Computed values

r2SCAN+rVV10 run on SnS2C2N2 [P-1] finished: ρ_calc = 2.87 g/cm³, energy above the convex hull of competing phases = 357 meV atom⁻¹, cohesive energy = 4.81 eV atom⁻¹